Within HSE06-D3(BJ)//r2SCAN+rVV10, the reaction GeH2(g) + Cl* → GeH2Cl* (insertion in a surface bond) at a surface Si atom on (111)-oriented Si surface capped with Cl atoms (computational cell spanning 1.15 nm^2) (remark: not checked against measurements; the saddle covers only part of the step; the saddle may be that of another motion) is found to have a ΔE‡ relative to the adsorbed reactants of 0.17 eV, a transition state energy E_TS referenced to the non-interacting reactants of -0.19 eV, a reverse activation energy of 1.69 eV and an overall E_a (max. rise from any state to a later state) of 0.17 eV.
Within HSE06-D3(BJ)//r2SCAN+rVV10, the etch step (*O)2SiF(OH) + HF(g) + NH3(g) → (*O)2SiF2 + H2O(g) + NH3(g) (HF replacing OH, with NH3 as the proton's relay) on amorphous SiO₂ with an OH coverage of 4.1 nm⁻² (one Si at the site coordinated before the step to F at 1.59 Å and O at 1.59, 1.61 and 1.63 Å, 1.45 nm² simulation cell) (remark: r2SCAN+rVV10 missed its lab check on barriers; a higher saddle may lie on the way; a lower path may exist; one patch of a glass that a learned potential made; one site of one small amorphous model; the products lie above the transition state; the reference surface relaxed to a lower form; the saddle covers only a later part of the step; the surface is metastable, as it has a lower form) is found to have a reaction barrier with respect to the adsorbed reactant of 0.67 eV, an apparent activation barrier relative to the separated reactants of -0.82 eV and an effective barrier including desorption, defined as the largest rise from any state to a later state of 1.32 eV.
Within RPBE//r2SCAN+rVV10, the reaction SiF4(g) → SiF3* + F* (dissociative adsorption) at the two atoms of one dimer (bare Si and bare Si) on otherwise H-covered 3C-SiC(001)-2×1 (1.52 nm² cell) (remark: r2SCAN+rVV10 missed its lab check on barriers) is found to have an activation energy with respect to the adsorbed reactant of 0.34 eV, a relative energy of the transition state (zero = separated reactants) of 0.50 eV, a reverse activation energy of 2.44 eV and an effective energy barrier (largest climb from any state to any later state on the path) of 0.50 eV.
Within r2SCAN+rVV10, the etch step *HfBr2 + HBr(g) → *HfBr2-Br + H (on 1 O), where Br is shared with Hf (HBr splitting its H-Br bond; once the site has reacted with 2 HBr) on pristine monoclinic HfO₂(001) (in-plane supercell area: 1.06 nm2) (remark: not checked against measurements; the surface is metastable, as it has a lower form) is found to have a reaction barrier with respect to the adsorbed reactant of 0.02 eV, an apparent activation barrier relative to the separated reactants of -0.31 eV and an overall activation barrier (maximum energy increase from any state to a subsequent one) of 0.02 eV.
Within rev-vdW-DF2//r2SCAN+rVV10, the reaction SiH2Br2(g) → SiH2Br* + Br* (dissociative adsorption) at two bonded surface atoms (bare Ge and bare Ge) on H-covered Ge(110) surface, apart from the reacting sites (1.36 nm² simulation cell) (remark: r2SCAN+rVV10 missed its lab check on barriers) is found to have an activation energy with respect to the adsorbed reactant of 0.36 eV, a relative energy of the transition state (zero = separated reactants) of -0.01 eV, a reverse activation energy of 1.46 eV and an effective energy barrier (largest climb from any state to any later state on the path) of 0.36 eV.
The reaction Ga(CH3)3(g) → Ga(CH3)2* + CH3* (dissociative adsorption) at the two atoms of one dimer (bare As and bare As) on clean InAs(001) with the β2(2×4) reconstruction (top dimer, 2.96 nm² surface cell) was studied in rev-vdW-DF2//r2SCAN+rVV10 (remark: r2SCAN+rVV10 missed its lab check on barriers), where its activation energy with respect to the adsorbed reactant equals 1.18 eV, its relative energy of the transition state (zero = separated reactants) equals 0.62 eV, its reverse activation energy equals 1.67 eV and its effective energy barrier (largest climb from any state to any later state on the path) equals 1.18 eV.
The etch step *Ga + *NH2 + HF(g) → *Ga-F + NH3(g) (HF turning NH2 into NH3; once the site has reacted with 1 HF) on GaN(101̄0) surface passivated with one fluorine atom on every top-layer gallium and one hydrogen atom on every top-layer nitrogen (lateral cell size: 0.99 nm²) was studied in r2SCAN+rVV10 (remark: not checked against measurements; a higher saddle may lie on the way; the saddle covers only a later part of the step), where its reaction barrier measured from the adsorbed initial state equals 1.07 eV and its transition state energy E_TS referenced to the free reactants equals 0.41 eV.
The ligand transfer F* + Al(CH3)3 → CH3* + AlF(CH3)2, which hands CH3 to a top Al atom (originally bonded to 2 O and 2 F; already with 2 CH3 in place of as many F) on fluorine-passivated α-Al₂O₃(0001) with 10.2 fluorine atoms per nm² (in-plane supercell area: 1.37 nm2) was studied in RPBE//r2SCAN+rVV10 (remark: r2SCAN+rVV10 missed its lab check on barriers; a lower path may exist; the barrier may be largely the molecule's release from another site; the starting surface has a lower form), where its reaction barrier with respect to the adsorbed reactant equals 2.20 eV, its apparent activation barrier relative to the separated reactants equals 2.21 eV and its transition-state energy relative to the adsorbed products equals 0.21 eV.
Within HSE06-D3(BJ)//r2SCAN+rVV10, the etch step *Zn + *SH + HBr(g) → *Zn-Br + H2S(g) (HBr turning SH into H2S; once the site has reacted with 1 HBr) on bare ZnS(110) of the F4̄3m zinc-blende polymorph (in-plane supercell area: 1.22 nm2) (remark: not checked against measurements; a higher saddle may lie on the way; a lower path may exist; the barrier may be largely the molecule's release from another site; the saddle may be that of another motion) is found to have a reaction barrier with respect to the adsorbed reactant of 0.94 eV, an apparent activation barrier relative to the separated reactants of 0.26 eV, a transition-state energy relative to the adsorbed products of 1.57 eV and an effective barrier including desorption, defined as the largest rise from any state to a later state of 1.07 eV.
The reaction O-Sn(tBu)(NMe2)2* + H2O → O-Sn(tBu)(NMe2)(OH)* + HNMe2 (co-reactant's ligand exchange; following O-H* + Sn(tBu)(NMe2)3 → O-Sn(tBu)(NMe2)2* + HNMe2; the grafted Sn is bonded to one O and one OH of the surface) on hydroxylated beta-Ga₂O₃ (010) surface with 5.8 terminal and 5.8 bridging OH groups per square nanometre (1.37 nm² simulation cell) was studied in RPBE//r2SCAN+rVV10 (remark: r2SCAN+rVV10 missed its lab check on barriers; a higher saddle may lie on the way; a lower path may exist; the barrier may be largely the molecule's release from another site), where its activation energy with respect to the adsorbed reactant equals 0.25 eV, its relative energy of the transition state (zero = separated reactants) equals 0.22 eV and its energy barrier of the reverse surface reaction, from adsorbed products equals 0.48 eV.
Within RPBE//r2SCAN+rVV10, the reaction H2O → OH* + H* (dissociative adsorption) on bare anatase TiO2(101) (1.16 nm² cell) (remark: r2SCAN+rVV10 missed its lab check on barriers) is found to have a ΔE‡ relative to the adsorbed reactants of 0.62 eV, a transition state energy E_TS referenced to the non-interacting reactants of 0.16 eV and a reverse activation energy of 0.26 eV.
The reaction GaCl3(g) → GaCl2* + Cl* (dissociative adsorption; GaCl2 goes to the As atom and Cl to the Ga atom) at two bonded surface atoms (bare Ga and bare As) on clean GaAs(111)A-2×2 (1.66 nm² cell) was studied in HSE06-D3(BJ)//r2SCAN+rVV10 (remark: r2SCAN+rVV10 missed its lab check on barriers), where its activation energy with respect to the adsorbed reactant equals 0.09 eV and its relative energy of the transition state (zero = separated reactants) equals -1.93 eV.
The etch step (*N)2(*NH)Si(NH2) + HF(g) + HF(g) → (*N)(*NH)SiF(NH2) + *NH + HF(g) (HF breaking the Si-N back bond (to *N), with a second HF as the proton's relay) on amorphous Si3N4 with 4.3 NH2 and 4.3 NH per nm² (at the Si that starts bonded to N at 1.71, N at 1.71, N at 1.81 and N at 1.85 Å, whose 1.81 Å bond breaks, 1.16 nm² cell) was studied in HSE06-D3(BJ)//r2SCAN+rVV10 (remark: r2SCAN+rVV10 missed its lab check on barriers; a higher saddle may lie on the way; a proton is already shared or passed in the adsorbed state; its edge-sharing tetrahedra may be unusually reactive; one patch of a glass that a learned potential made; one site of one small amorphous model; the surface is metastable, as it has a lower form), where its reaction barrier measured from the adsorbed initial state equals 1.66 eV.
The reaction SiH2Cl2 → SiH2Cl* + Cl* (dissociative adsorption) on TiN(100) surface, no adsorbates or surface termination groups (1.16 nm² simulation cell) was studied in rev-vdW-DF2//r2SCAN+rVV10 (remark: r2SCAN+rVV10 missed its lab check on barriers; its electronic state is in doubt), where its activation energy with respect to the adsorbed reactant equals 0.34 eV, its relative energy of the transition state (zero = separated reactants) equals -1.16 eV and its reverse activation energy equals 0.21 eV.
Within RPBE//r2SCAN+rVV10, the reaction GaCH3(g) + H* → GaH(CH3)* (insertion in a surface bond) at a surface N atom on H-precovered InN(0001̄) (three out of four top-layer atoms carry H, 1.30 nm² simulation cell) (remark: not checked against measurements) is found to have an activation energy with respect to the adsorbed reactant of 1.15 eV, a relative energy of the transition state (zero = separated reactants) of 0.42 eV and a reverse activation energy of 0.89 eV.
The reaction La-O + H2O → La-OH + H-O of one molecule with one La-O bond in La₂O₃ glass (at one representative 2.34 Å La–O bond, attacked La coordinated by 7 O, leaving O by 4 La at 96°, 102° and 102° to that bond) was studied in r2SCAN+rVV10 (remark: barely checked against measurements; a learned potential made the glass; other bonds change too; probably about 0.2 eV too low, to judge by coupled cluster on molecules; the search is unsure in glasses with a metal; next to no barrier is left with zero-point energy; the attacked bond doesn't fully break), where its activation barrier ΔE‡ referenced to the molecule's most stable precursor state at the bond equals 0.04 eV.
The etch step (*C)3CH + HCl(g) → (*C)3CCl + H2(g) (HCl replacing H) on diamond(111) surface with a full monolayer of H, one per top C atom (lateral cell size: 0.88 nm²) was studied in r2SCAN+rVV10 (remark: this method missed its lab check on barriers; the saddle may be that of another motion), where its reaction barrier measured from the adsorbed initial state equals 2.84 eV, its transition state energy E_TS referenced to the free reactants equals 2.69 eV, its backward activation energy E_a,b (adsorbed products as reference) equals 2.13 eV and its overall reaction barrier, taken as the greatest climb from any state to a later one on the energy profile including desorption equals 2.84 eV.
Within r2SCAN+rVV10, the etch step *Ir + *OH + HF(g) → *Ir-F + H2O(g) (HF turning OH into H2O; once the site has reacted with 1 HF) on IrO₂(110) at zero adsorbate coverage (in-plane supercell area: 1.20 nm2) (remark: not checked against measurements; the saddle covers only part of the step) is found to have a reaction barrier with respect to the adsorbed reactant of 0.12 eV and an apparent activation barrier relative to the separated reactants of -1.10 eV.
Within rev-vdW-DF2//r2SCAN+rVV10, the reaction O-H* + SnCl4 → O-SnCl3* + HCl (first ligand exchange) on hydroxylated wurtzite ZnO(0001), with 5.6 bridging OH per nm² (1.08 nm² cell) (remark: r2SCAN+rVV10 missed its lab check on barriers; other bonds change too; the polar slab has an unscreened field) is found to have a reaction barrier measured from an intermediate of 1.37 eV, a transition state energy E_TS referenced to the non-interacting reactants of -1.69 eV, an E_a,rev from an intermediate of 1.04 eV and an overall barrier for reaction and desorption, taken as the largest uphill energy difference from any earlier to any later state of 1.94 eV.
Within r2SCAN+rVV10, the reaction Si-C + CH3OH → Si-OCH3 + H-C of one molecule with one Si-C bond in amorphous SiOCN containing 11 atomic percent hydrogen (modeled as Si₄₀O₄₀N₁₈C₁₀H₁₄) (for the bond with the lowest-energy transition state found) (remark: barely checked against measurements; the glass is a bond-switching model; probably about 0.2 eV too low, to judge by coupled cluster on molecules) is found to have an activation barrier ΔE‡ referenced to the molecule's most stable precursor state at the bond of 0.11 eV.